Calculated properties

When a Ga atom (bonded to 4 O at 1.83 to 1.86 Å) (the lower in coupling of 2 such) in amorphous In-Ga-Zn oxide (In:Ga:Zn = 2:3:1) (defect-free, quenched sample 1) is calculated with r²SCAN with semicore states (remark: such values missed their lab check; a learned potential made the glass), the ⁷¹Ga NMR quadrupolar coupling parameter C_Q is -17.8 MHz. We ran r2SCAN meta-GGA on P at the coincidence interface of Rh(111) with N-terminated WC-type TaN(0001) (one solute atom per 1.00 nm², matched at 16:13 surface cells, rotated by 13.9°, TaN strained by 1.5% and 1.5%) (remark: this method missed its lab check; an idealized interface, with no sites tried inside the TaN; the host has moments that may be an artifact; the fracture surfaces are metastable) and found that its solute-induced change in the work of separation per solute atom in the Rice-Wang model, solute on the Rh side after fracture (negative = embrittling) is -0.96 eV and its ΔW_sep (solute on the Rh fracture surface) is -0.15 J/m2.